Simulation summary

Task: estimate the RPA@PBEsol//r2SCAN+rVV10 result for H₂O on the fully Si–H terminated Si(111) surface (adsorbed as the whole molecule, 0.87 per square nanometre) (remark: not checked against measurements).
Answer: binding energy to the surface (negative if bound) -0.05 eV

Task: estimate the r2SCAN with spin–orbit coupling result for B2 PdCu (Pm-3m) (r2SCAN structure).
Answer: average Fermi velocity 6.97 ×10⁵ m/s

Task: estimate the RPBE ΔSCF on r2SCAN+rVV10 geometries result for a surface Cu atom (bonded to 9 Cu, and to O of the adsorbate; 0.1 Å above the adsorbate-free surface's top heavy atom; one of 7 alike) beside the adsorbed product of the step RuO4 → RuO3* + O* on bare Cu(111) slab (adsorbate coverage of 1.14 per nm²) (remark: its lab check passed, but had no case like this; the product may have lower forms).
Answer: Cu 2p3/2 binding energy (referenced to the Fermi level, calibrated to one measured line) 932.45 eV and XPS chemical shift of Cu 2p3/2 from the substrate component -0.36 eV

Task: estimate the HSE06 + transition-state theory with a kT/h prefactor result for a regular O site near the a-Al₂O₃/bixbyite In₂O₃(001) interface (3.0 Å into the amorphous Al2O3 from interface 1, total charge +1, reaction: O-H → H on another O, sought towards the channel's middle) (remark: one path at one site in one model; not checked against measurements).
Answer: log₁₀ of the forward reaction rate (s⁻¹) including zero-point energy at 125 °C 10.7, log₁₀ of the forward reaction rate (s⁻¹) including zero-point energy at 400 °C 11.8, log10 of the reverse-reaction rate per second with zero-point vibrational energy correction, 125 °C 6.3 and log10 of the reverse-reaction rate per second with zero-point vibrational energy correction, 400 °C 9.2

Task: estimate the RPBE//r2SCAN+rVV10 result for the reaction HCl(g) → Cl(surface) + 1/2 H2(g) on Pt(110) + 2.3 Cl/nm² (adsorbed on the bare surface) (0.87 nm² supercell) (remark: r2SCAN+rVV10 missed its lab check; its electronic state is in doubt; r2SCAN+rVV10's magnetism here may be an artefact).
Answer: mean energy change of the reaction on going from zero to this coverage -0.68 eV

Q: What does optB88-vdW//rev-vdW-DF2 give for SiH₃SiHSiH₃ adsorbed on the silicon-terminated (112) face of tetragonal MoSi₂ already carrying 16.9 silicon adatoms per square nanometer (supercell area of 1.24 nm²) (remark: the same calculation in rev-vdW-DF2 missed its lab check on clean surfaces; the surface itself rearranges; the layer rearranges into a lower form than its reference; the layer has a lower arrangement that the search missed)?
A: The formation energy ΔEf with respect to gaseous SiH₄ and H₂ is -1.17 eV and the coverage-induced change in adsorption energy from the clean surface (positive if weaker) is -0.06 eV.

Q: What does r2SCAN meta-GGA give for an O atom (bonded to 3 In at 2.06 to 2.13 Å) in InGaZnO₄ in the amorphous phase (quenched, defect-free, sample ID 7) (remark: such values missed their lab check; a learned potential made the glass; the sign means little, as η is near 1)?
A: The ¹⁷O quadrupole coupling constant (C_Q) is 4.79 MHz and the asymmetry parameter η of the electric field gradient tensor is 0.91.

Q: What does r2SCAN+rVV10 give for tetrakis(dimethylamido)hafnium adsorbed on a full inhibitor layer of pyridine (bound by pyridine → pyridine*; 2.5 per nm²), less one molecule per cell, on bare Ru(0001) (1.57 nm² cell) (remark: not checked against measurements)?
A: The ΔE_ads for the molecularly adsorbed state (negative = stable) is -1.29 eV.

Q: What does ωB97M(2)//PBE0-D3(BJ) give for the gas-phase reaction GeHMe3 → GeHMe2 + Me?
A: The bond dissociation enthalpy at 298 K is 340.9 kJ mol⁻¹.

Task: estimate the PBE0-D3(BJ)//ωB97X-D3(BJ) result for the gas-phase dissociative ionization e⁻ + SnMe(NH2) → SnMe⁺ + NH2 + 2 e⁻ (remark: not checked against measurements).
Answer: 0 K thermochemical limit for the reaction 9.93 eV

Q: What does harmonic transition-state theory on r2SCAN+rVV10//rev-vdW-DF2 give for the loss of one H atom from adsorbed CH₃CHCH to the Mo(321) surface, leaving CH₃CCH* and H* (remark: the same calculation in rev-vdW-DF2 missed its lab check on barriers; no saddle was found on the path)?
A: The base-10 logarithm of the forward reaction rate constant in s⁻¹ at 200 °C is 11.8, the base-10 logarithm of the forward reaction rate constant in s⁻¹ at 300 °C is 12.3, the base-10 logarithm of the forward reaction rate constant in s⁻¹ at 400 °C is 12.6 and the log10 of the reverse rate constant in s⁻¹ at 300 °C, per site at unit coverages is 1.6.

Q: What does PBEsol ΔSCF on r2SCAN+rVV10 geometries give for a C atom (in C2H5S; bonded to 3 H and C) of reacted EtSH (split into C2H5S (on Hf) and H (on O)) on bare monoclinic-phase HfO₂ (-111) substrate (adsorbate coverage of 0.76 per nm²) (remark: its lab check passed, but had no case like this; other products may be lower)?
A: The C 1s binding energy (referenced to the vacuum level of the adsorbate-free surface, calibrated to one measured line) is 289.85 eV.

Q: What does r2SCAN meta-GGA give for a Hg_Ga center in monoclinic Ga₂O₃ (lowest formation energy configuration for each q) (remark: not checked against measurements)?
A: The trace of the relaxation volume tensor for q = -1, EF at the VBM is 13.9 Å³, the relaxation volume of the defect with charge -1, electron chemical potential at the CBM is 6.7 Å³, the ∂E^f/∂ε_biax, (001) plane, tensile ε > 0, q = -1, EF = VBM is -252 meV/% and the strain derivative of the defect formation energy under uniaxial tension along [100], charge state -1, Fermi level at the VBM is -50 meV/%.

Task: estimate the PBEsol ΔSCF on r2SCAN+rVV10 geometries result for a surface O atom (bonded to 2 Al, and to N of the adsorbate; accepting an H bond from O; 0.1 Å below the adsorbate-free surface's top heavy atom) beside reacted NH (turned into NH2 (with H from the slab, on O)) on hydroxylated (0001) surface of α-Al₂O₃ with a bridging OH density of 15.3 nm⁻² (adsorbate coverage of 0.73 per nm²) (remark: other products may be lower).
Answer: O 1s binding energy (referenced to the vacuum level of the adsorbate-free surface, calibrated to one measured line) 536.26 eV and XPS chemical shift of O 1s from the substrate component 1.92 eV

Q: What does r2SCAN meta-GGA give for substitutional Fe solute on the In site at the (0001) growth fault (I1) in InN (P6₃mc) (defect charge of 0)?
A: The iron Bader net charge at the nearest site to the fault plane is 1.53 e, the distance between iron and its closest atom, for Fe on the site nearest the fault plane is 2.002 angstrom, the QTAIM charge of Fe at a site remote from the fault is 1.54 e, the Fe nearest-neighbour distance far from the fault plane is 1.994 angstrom and the relaxation volume far from the fault is -8.5 Å³.

Task: estimate the r2SCAN+rVV10 result for the reaction Si-O + H2O → Si-OH + H-O of one molecule with one Si-O bond in densified amorphous SiO₂ network (initial state with the molecule next to one representative site: d(Si–O) = 1.62 Å, ∠Si–O–Si = 137°, attacked Si neighbors 4 O, leaving O neighbors 2 Si) (remark: the glass is a bond-switching model; other bonds change too).
Answer: net Bader charge of the silicon atom under attack 3.27 e, leaving O Bader charge -1.63 e, atoms-in-molecules (AIM) net charge of the molecule's oxygen -1.42 e and atoms-in-molecules (AIM) net charge of the transferred hydrogen 0.68 e

Q: What does r2SCAN on HSE06 geometries give for a Cu_Ga center in wurtzite GaN (charge -1, spin 1/2, about Cs symmetry, nucleus: Cu with 4 N at 1.96 to 2.05 Å, part of the defect and with the most spin) (remark: not checked against measurements)?
A: The copper-63 quadrupolar coupling constant is -127 MHz.

Task: estimate the HSE06 hybrid DFT result for a regular Zn-O bond near the interface of amorphous Al2O3 on amorphous InGa3Zn2O8 (0.5 Å into the amorphous InGa3Zn2O8 from interface 2, total charge 0, reaction: Zn-O + H2 → Zn-H + H-O) (remark: one path at one site in one model; the H2 is bound to the site; not checked against measurements).
Answer: transition-state energy, ETS, with the bare neutral site and H₂ in the gas phase as the energy zero 1.25 eV and final-state energy relative to the isolated neutral site and gas-phase H₂ 0.99 eV

Task: estimate the CCSD(T)//ωB97X-D3(BJ) result for the gas-phase dissociative electron attachment e⁻ + InMe(OMe)2 → In(OMe)2⁻ + CH3 (remark: not checked against measurements).
Answer: 0 K thermochemical limit for the reaction 0.04 eV

Q: What does ωB97M-V/SMD//B3LYP-D4 give for the second transition state in the aqueous cleavage of the Ge-Ge bond of GeH(GeH3)(OH)-GeH3 (a cluster model of germanium) by F⁻ (3 further explicit waters, etchant at 1 mol/L, direct path with no adduct; at this point: H transfer)?
A: The IAO charge on the central Ge atom is 1.07 e and the intrinsic atomic orbital (IAO) charge of the departing germanium is -0.08 e.

Task: estimate the r2SCAN+rVV10 result for the reaction N-AlMe2* + NH2 → N-AlMe(CH2)* + NH3 (hydrogen abstraction by a radical; following N-H* + AlMe3 → N-AlMe2* + CH4; the grafted Al is bonded to one N and one NH2 of the surface) on NH₂/H-terminated AlN(10-10) (one NH₂ per surface Al, one H per surface N) (cell area 0.93 nm²).
Answer: change in zero-point energy from the adsorbed initial state to the transition state -0.05 eV, ΔZPE‡ relative to the separated reactants -0.01 eV and change in zero-point energy from isolated reactants to isolated products 0.06 eV

Task: estimate the r2SCAN + T-matrix and Boltzmann transport result for Er on C's site in 4H-SiC (P63mc) (4H polytype, quasi-cubic (k) C site, charge +2, 1 unpaired electron, Er relaxed off the site, no free-carrier scattering, 1e20 defects/cm³, averaged over directions) (remark: this method missed its lab check on dopants that give free carriers; leaves out scattering by the defect's spin or reorientation).
Answer: κ_lat at room temperature with the defects modeled as pure mass disorder 138 W/m·K

Q: What does rev-vdW-DF2 give for a layer of adsorbed C2H5C5H4 on an Ir(211) slab (supercell area of 1.82 nm²) (remark: not checked against measurements; a forced packing, past saturation)?
A: The mean energy of formation per adsorbate from CH₄(g) and H₂(g) at 3.8 per nm² is 5.64 eV and the mean energy of formation per adsorbate from CH₄(g) and H₂(g) at 4.4 per nm² is 5.96 eV.

Task: estimate the r2SCAN+rVV10 result for a free-standing (100) film of 6 cation layers cut from monoclinic (P21/c) Hf0.5Zr0.5O2 (Hf and Zr in alternate planes, with 2 × (O replaced by NH) on each face per 27 Å² cell) (remark: not checked against measurements; sensitive to the arrangement of H; the k-mesh can miss a band edge).
Answer: mean IE of the two faces 5.78 eV, E_vac − E_CBM averaged over both faces 1.83 eV and calculated band gap (counting any surface states) 3.94 eV

Q: What does ωB97M-V/C-PCM//B3LYP-D4 give for the splitting of the germanium–hydrogen bond of Ge(SiH₃)₂F–H (a cluster mimicking SiGe) by the HF₂⁻ anion in water (microsolvated by 3 extra waters, 1 mol/L etchant, associative route, not the most favorable path found) (remark: this method missed its lab check; rough, as a constrained structure stands in for a saddle; ωB97M-V's barriers for Ge and SiGe are far above those from measured etch rates)?
A: The Gibbs free energy barrier at 25 °C (largest rise from the reactants or any preceding minimum) is 120.3 kJ mol⁻¹.

Q: What does r2SCAN+rVV10 give for an unsupported 5-cation-layer (111) slab cleaved from ferroelectric o-ZrO₂ (Pca21) (polar along c, each face carrying 4 HF per 46 Å² surface cell) (remark: the same calculation in HSE06 missed its lab check; some molecules are loosely bound and turn easily; sensitive to the arrangement of H; the k-mesh can miss a band edge)?
A: The bulk-referenced ionization potential of the positively polarized surface is 6.58 eV and the ionization energy from the bulk VBM at the negative polar surface is 8.85 eV.

Q: What does LC-ωPBE-D3(BJ)/SMD//B3LYP-D4 give for the reaction HCl + [In(OH)₃(NH₂)]⁻ → NH₃ + [InCl(OH)₃]⁻ in aqueous solution (1 M undissociated species in pure water, implicit solvent only) (remark: checked against only a few measurements)?
A: The change in Gibbs energy on reaction at 25 °C is -143.0 kJ mol⁻¹.

Q: What does DD-RSH-CAM give for an Au_Zn center in wurtzite ZnO (remark: spin-orbit coupling matters here, and is left out; less sure for a partly filled d or f shell; the host's gap may be too wide; this method missed its lab check)?
A: The transition level ε(+3/+1) measured from the VBM is 0.58 eV, the transition level ε(+3/+1) measured down from the CBM is 3.36 eV, the transition level ε(+1/0) measured from the VBM is 1.52 eV, the transition level ε(+1/0) measured down from the CBM is 2.43 eV, the transition level ε(0/−1) measured from the VBM is 2.50 eV and the transition level ε(0/−1) measured down from the CBM is 1.44 eV.
Measurements on ZnO (P63mc) find a defect level above the valence band of 450 meV (for Au, acceptor, approximate).

Task: estimate the HSE06 hybrid DFT result for Sb adatom on a freestanding 2H-WSe₂ monolayer (remark: such values missed their lab check).
Answer: transition level ε(+1/0) measured from the VBM 0.16 eV, transition level ε(+1/0) measured down from the CBM 1.92 eV, ε(+1/0) vs. vacuum -5.32 eV, transition level ε(0/−1) measured from the VBM 2.29 eV, transition level ε(0/−1) measured down from the CBM -0.21 eV and ε(0/-1) vs. vacuum -3.19 eV

Task: estimate the ωB97X-D3(BJ) result for gaseous MoF2Cl4⁺ (doublet, cation of: tetrachlorodifluoromolybdenum).
Answer: Mo Hirshfeld charge 0.90 e, Hirshfeld atomic charge of each F -0.14 e, Hirshfeld q_min(Cl) 0.09 e, highest net charge on an individual chlorine atom from Hirshfeld population analysis 0.10 e, Hirshfeld spin population ρ_spin(Mo) 0.01 and Hirshfeld spin population ρ_spin of each F 0.00

Task: estimate the r2SCAN+rVV10 result for the reaction Si-O + HF → Si-F + H-O of one molecule with one Si-O bond in phosphosilicate glass (P/Si molar ratio 0.125, simulated as Si₃₂P₄O₇₄) (initial state with the molecule next to one representative site: d(Si–O) = 1.61 Å, ∠Si–O–Si = 162°, attacked Si neighbors 4 O, leaving O neighbors 2 Si) (remark: the glass is a bond-switching model).
Answer: net Bader charge of the silicon atom under attack 3.28 e, leaving O Bader charge -1.64 e, atoms-in-molecules (AIM) net charge of the molecule's fluorine -0.80 e and atoms-in-molecules (AIM) net charge of the transferred hydrogen 0.76 e

Task: estimate the optB88-vdW//PBE0-D3(BJ) result for the gas-phase reaction SiI3CH3 → SiI2CH3 + I.
Answer: enthalpy of reaction at 298 K 274.3 kJ mol⁻¹